First-principles data

Task: estimate the r2SCAN+rVV10 result for K$_3$ScU$_2$Se$_6$ [C2/m, no. 12].
Answer: number of 3p electrons per potassium atom in filled states 6.0, DOS-weighted average of E − E$_{VBM}$ over occupied K 3p states -15.05 eV, number of 3d electrons per scandium atom in filled states 1.6, number of 6d electrons per uranium atom in filled states 2.0, number of 5f electrons per uranium atom in filled states 3.1 and DOS-weighted average of E − E$_{VBM}$ over occupied U 5f states -0.42 eV

Q: What does r²SCAN give for Fe2Ru2Ir5 [C2/m]?
A: The number of 3d electrons per iron atom in filled states is 6.5, the E$_F$-referenced center of mass of the occupied Fe 3d partial DOS is -3.49 eV, the number of 4d electrons per ruthenium atom in filled states is 7.2, the E$_F$-referenced center of mass of the occupied Ru 4d partial DOS is -3.28 eV, the number of 5d electrons per iridium atom in filled states is 7.9 and the E$_F$-referenced center of mass of the occupied Ir 5d partial DOS is -3.76 eV.